{"formula": "SrPbTi2O6", "sg": "Fm-3m", "xc": "SevenNet-0 (machine-learned potential)", "remark": "doubtful: the cell and its end members may not have kept one structure", "excess enthalpy over a mechanical mixture of Pm-3m SrTiO3 and Pm-3m PbTiO3 [meV/atom]": 0.124}